Computed values

LuCuAl in No. 189 by r2SCAN → electric field gradient Vzz at Lu -7.35 ×10²¹ V/m², Lu-site field-gradient asymmetry parameter 0.54, magnitude of the Lu quadrupole coupling constant 620 MHz, highest Lu NQR frequency 129 MHz, electric field gradient Vzz at Al 0.53 ×10²¹ V/m², Al-site field-gradient asymmetry parameter 0.06
Zn2(SeO4)(TeO3) in No. 4 by r2SCAN → volume per atom 13.6 A^3/atom
SrCa2Al2Ge2 in No. 71 by r2SCAN → electric field gradient Vzz at Sr -4.54 ×10²¹ V/m², Sr-site field-gradient asymmetry parameter 0.21, magnitude of the Sr quadrupole coupling constant 33.5 MHz, highest Sr NQR frequency 5.56 MHz, electric field gradient Vzz at Ca -0.65 ×10²¹ V/m², Ca-site field-gradient asymmetry parameter 0.18
Ni2RhSe4 in No. 2 by r2SCAN → product of resistivity and electron mean free path along the least favourable axis 29.9 ×10⁻¹⁶ Ω m²
Sr5In in Cmmm by r2SCAN → ΔHf -0.14 eV atom⁻¹
Gd3ONSe2 in No. 12 by r2SCAN → B0 75 GPa
Sr2CaP4 in No. 43 by r²SCAN+rVV10 → band gap pressure coefficient -39.7 meV/GPa, calculated bandgap volume deformation potential αV 1.95 eV, calculated derivative of the smallest direct gap with respect to ln V 0.56 eV, K 49.1 GPa
Rb3Au2I in No. 139 by r2SCAN → Bader partial charge averaged over Rb sites 0.81 e, Bader partial charge averaged over Au sites -0.81 e, Bader partial charge averaged over I sites -0.81 e
Hf3Pt4Bi4 in No. 121 by r2SCAN → electron occupation of the 5d subshell per hafnium atom 2.9, mean energy of the filled hafnium 5d states measured from the valence band edge -2.70 eV, electron occupation of the 5d subshell per platinum atom 8.9, mean energy of the filled platinum 5d states measured from the valence band edge -3.88 eV, electron occupation of the 6s subshell per bismuth atom 1.7, mean energy of the filled bismuth 6s states measured from the valence band edge -11.36 eV
Na6CdI8 in Fm-3m by r²SCAN+rVV10 shifted to the HSE06 gap → n∞ 1.90, electronic contribution to the dielectric constant 3.61, 589 nm refractive index 1.96, Abbe's number 21, direct absorption onset at α = 1 μm⁻¹ 3.59 eV, calculated absorption onset energy minus bandgap 0.09 eV
Rb2RaTa2O7 in No. 139 by r2SCAN → volume per atom 15.6 A^3/atom
SrLuCuS3 in No. 63 by r2SCAN → elastic stiffness C44 3.2 GPa, elastic stiffness C55 39.4 GPa, elastic stiffness C66 49.1 GPa
Sc2Ir5B4 in No. 69, 193Ir Mössbauer parameters by r2SCAN → mean isomer shift δ with respect to metallic iridium 0.29 mm/s
GaSi2HS in No. 160 by r²SCAN+rVV10 → energy separation between the two highest valence bands 0.00 eV
La2NiSb4 in No. 115 by r²SCAN+rVV10 → plasma energy ħω_p 3.40 eV, vF,rms 5.01 ×10⁵ m/s, figure of merit ρ0λ 22.6 ×10⁻¹⁶ Ω m², lowest plasma frequency ωp 1.23 eV, ωp,max 4.07 eV, product of bulk resistivity and mean free path (ρ0λ) along the optimal axis 15.9 ×10⁻¹⁶ Ω m²
Tl4InSbCl12 in No. 123 by r²SCAN+rVV10 shifted to the HSE06 gap → n∞ 2.01, electronic contribution to the dielectric constant 4.05, 589 nm refractive index 2.10, birefringence Δn at long wavelengths 0.009, birefringence at 589 nm 0.034, direct absorption onset at α = 1 μm⁻¹ 2.56 eV